* Ni4LaCa7Li4N8 in #81, (101) surface: DFT (r2SCAN) (remark: perhaps lowered by a distortion) surface formation energy 0.99 J/m2
* HfMnO3 in #185, (11-20) surface: r2SCAN+U surface formation energy 1.06 J/m2
* Zr2BeO5 in #14: DFT (r2SCAN) calculated energy gap 4.00 eV
* WFe3 in Cmcm: DFT (r2SCAN) net magnetization 1.52 μB/atom
* GaCdAsO in #1: r2SCAN+rVV10 net magnetization 0.00 μB/atom
* Al3ZnO5 in #11, no spin: DFT (r2SCAN) calculated energy gap 0.00 eV
* BeCN2 in #14: DFT (r2SCAN) crystal density 2.70 g/cm³, energy relative to competing phases -80 meV atom⁻¹, E_coh 5.84 eV atom⁻¹
* AlInNi2O5 in #12: r2SCAN+U crystal density 5.90 g/cm³
* SnMnO4 in #109: DFT (r2SCAN) highest magnetic moment on any atom 2.49 Bohr magnetons, μ_0M 0.00 T, lowest energy among non-FM spin configurations, referenced to FM -16 meV per magnetic atom
* AgNiSr in #62: DFT (r2SCAN) net magnetization 0.00 μB/atom
* CuCa2O3 in #71: r2SCAN+U heat of formation -2.48 eV atom⁻¹
* SrSeS2 in #113: r2SCAN+rVV10 crystal density 4.18 g/cm³, energy relative to competing phases 27 meV atom⁻¹, E_coh 3.92 eV atom⁻¹
* Au2Fe2CuF14 in #2: r2SCAN+rVV10 heat of formation -1.86 eV atom⁻¹
* Mn2BeF6 in #15: r2SCAN+U shear modulus of elasticity 17 GPa, elastic modulus 48 GPa
* ScNiAs in F-43m: r2SCAN+rVV10 shear modulus of elasticity 78 GPa, elastic modulus 194 GPa
* Zr2Mn3Be14 in R-3m, no spin: DFT (r2SCAN) calculated energy gap 0.00 eV
* SnS in #198: r2SCAN+rVV10 heat of formation -0.47 eV atom⁻¹; vs experiment: SnS (Pnma): formation enthalpy -100 kJ/mol (298 K)
* Ru2O5 in #55: DFT (r2SCAN) highest magnetic moment on any atom 0.58 Bohr magnetons, μ_0M 0.00 T, modulus of the electron spin polarization P(E_F) 0.00 %, lowest energy among non-FM spin configurations, referenced to FM -42.6 meV per magnetic atom
* IrFeNa2O6 in #148: r2SCAN+U (remark: the magnetic order is undecided) highest magnetic moment on any atom 3.93 Bohr magnetons, μ_0M 0.32 T, modulus of the electron spin polarization P(E_F) 100 %, lowest energy among non-FM spin configurations, referenced to FM 2 meV per magnetic atom
* AgSrSb in #194: r2SCAN+rVV10 crystal density 6.27 g/cm³, energy relative to competing phases -96 meV atom⁻¹, E_coh 3.51 eV atom⁻¹
* BiNb6Sb in #69, (311) surface: DFT (r2SCAN) vacuum work function 3.78 eV
* Ta3O in #167, (11-26) surface: DFT (r2SCAN) vacuum work function 4.03 eV
* TiY4F16 in #4: r2SCAN+rVV10 heat of formation -4.30 eV atom⁻¹
* Bi2Sc2YTe in #194, (20-21) surface: DFT (r2SCAN) surface formation energy 0.77 J/m2